Calculated properties

With HISS, we obtain for Pt substituting for Zr in monoclinic O2Zr (total magnetization (μB): 1 for q = +1, 0 for q = 0) a ΔQ (+1/0) of 2.60 amu^½ Å and a largest atomic displacement between the +1 and 0 charge states of 0.18 Å.

With LAK on r2SCAN geometries, we obtain for an O atom (bonded to 3 Ga; 2.80 Å from the defect) at an O vacancy holding one H (charge -1; as H on metal; the missing O was bonded to 1 In, 2 Ga and 1 Zn; nearest metals Ga at 1.7 Å, Zn at 2.1 Å, In at 2.3 Å, Ga at 2.6 Å and Ga at 3.4 Å) in amorphous In-Ga-Zn oxide (In:Ga:Zn = 1:4:1) (remark: such values missed their lab check; a learned potential made the glass; metals trap two of the electrons, and in HSE06 such forms are almost never as stable as charge +1; includes a lasting rearrangement of the glass) an oxygen-17 quadrupolar coupling C_Q of 5.88 MHz.

With HSE06, we obtain for a complex of an Al monovacancy and Si substituting for Al in wurtzite AlN (charge +1, spin 3/2, about C1 symmetry, nucleus: Al with 4 N at 1.87 to 1.89 Å, 4.64 Å from the atom with the most spin) (remark: the ground state is unsure; the isotropic part lacks core polarization) a smallest-magnitude principal component of A(²⁷Al) of -8.83 MHz, an aluminum-27 A-tensor principal value ranked second by magnitude of -9.60 MHz and a ²⁷Al principal hyperfine constant Aii (largest in magnitude) of -9.94 MHz.

With harmonic transition-state theory on optB88-vdW//rev-vdW-DF2, we obtain for the reaction Ti(NH3)CpCl3* → Ti(HCl)(NH2)CpCl2* on N/Ti-terminated TiN(100) (remark: the same calculation in rev-vdW-DF2 missed its lab check on barriers; the path's real top is probably higher; probably too high; only an estimate, as no saddle converged) a log10(k_−1/s⁻¹), reverse step, T = 300 °C of -0.5.

Calculations on an O atom (of a hydroxyl; neighbours Ga at 1.88 Å (which has 4 O), Ga at 1.89 Å (5 O); H at 1.043 Å; 1.04 Å from the defect) at interstitial H (charge +1; as a hydroxyl; nearest metals Ga at 2.3 Å, Ga at 2.6 Å, Ga at 2.8 Å, Ga at 2.8 Å and Ga at 2.8 Å) in non-crystalline In-Ga oxide of metal composition In:Ga = 1:5 (1 eV smearing, energy calibration from the experimental ZnO peak position) with LAK with a full core hole on r2SCAN geometries (remark: not checked against measurements; a learned potential made the glass) yield an O K-edge XAS peak cross-section (1st of 2 peaks) of 1.37 Mb and an O K-edge XAS peak cross-section (peak 2 of 2) of 1.22 Mb.

Calculations on the etch step (*O)SiF3 + HF(g) + NH3(g) → *OH + NH3(g) + SiF4(g) (HF breaking the last Si-O back bond, with NH3 as the proton's relay; once the site has reacted with 2 HF) on α-cristobalite SiO2(101) with 4.9 × 10¹⁴ NH2 cm⁻² (1.63 nm² slab model) with RPBE//r2SCAN+rVV10 (remark: not checked against measurements; a better way to the gas may need less; the surface is metastable, as it has a lower form) yield a combined desorption energy of the two volatile products of 0.16 eV.

With HSE06, we obtain for Au in an interstitial position in Al7N8Sc (space group Cm, no. 8) (atomically ordered alloy) (remark: a lower state may be missing; spin-orbit coupling matters here, and is left out; less sure for a partly filled d or f shell; a charge may not be stable; the carriers may be the host's own; the host's gap may be too narrow; this method missed its lab check) a trap level Et − Ev (+3/+1) of 0.13 eV and a trap depth Ec − Et (+3/+1) of 5.21 eV.

Calculations on the gas-phase ligand exchange Cu(dmap)2 + SiH2Cl2 → CuH(dmap) + SiHCl2OCH(CH2N(CH3)2)(CH3) (dmap: 1-dimethylamino-2-propoxide) with PW6B95-D3(BJ)//ωB97X-D3(BJ) (remark: not checked against measurements) yield a ΔH_rxn at 298 K of 13.2 kJ/mol.

Calculations on a Ta atom (in C10H31N5Ta, which has no bond to the surface; bonded to 5 N) of reacted Ta(NMe2)5 (turned into C10H31N5Ta (with H from the slab, with no bond to the surface)) on β-Si3N4(0001) with 6.0 OH and 6.0 NH per nm² (coverage 0.67 per nm²) with r2SCAN ΔSCF on r2SCAN+rVV10 geometries (remark: not checked against measurements; the surface is metastable, as it has a lower form; other products may be lower; less sure for a transition metal in a compound) yield a Ta 4f7/2 core-level shift vs. Ta bonded to 5 N in gas-phase pentakis(dimethylamido)tantalum of 1.59 eV, an initial-state part of the Ta 4f7/2 shift (relative to Ta bonded to 5 N in gaseous Ta(NMe2)5) of 2.18 eV and a final-state (screening) part of the Ta 4f7/2 shift (relative to Ta bonded to 5 N in gaseous Ta(NMe2)5) of -0.59 eV.

With r2SCAN+rVV10, we obtain for a C atom (in C8H10O2Ru; bonded to 3 C and Ru; one of 2 alike) of the adsorbed product of the step Ru(dmbd)(CO)3 → Ru(dmbd)(CO)2* + CO (dmbd = 2,3-dimethylbutadiene) on hydroxylated monoclinic HfO2(-111), with 2.3 terminal OH and 2.3 bridging OH per nm² (coverage 0.76 per nm²) (remark: the product may have lower forms) a min. C-C bond distance of 1.41 Å, a maximum bond distance r_max(C–C) of 1.50 Å, a d_C-Ru of 2.23 Å and a Δz above the uppermost heavy atom of the adsorbate-free surface of 3.6 Å.

Calculations on substitutional Si at the Ta site in an amorphous Ta2O5 stack between TiN(001) electrodes with 5.2 extra O/nm² (N = 8.6×10¹³ cm⁻², 2.7 Å from the electrode's outermost plane at interface 1, site with 1 N and 6 O bonds) with PBEsol (remark: one site in one model; only its sign was checked against measurements) yield an electron injection barrier shift (positive = EWF increase) of -0.17 eV.

Calculations on N on Si's site near the interface of pseudomorphic Si0.75Ge0.25 on Si(001) (depth in Si = 0.3 Å, relative to interface 1) with r2SCAN (remark: one site in one model; shallow levels aren't counted) yield a stable defect charge at EF − EV = 0, with EV that of Si0.75Ge0.25 of 0.00 e and a charge state with the lowest formation energy for EF at the CBM of Si0.75Ge0.25 of -1 e.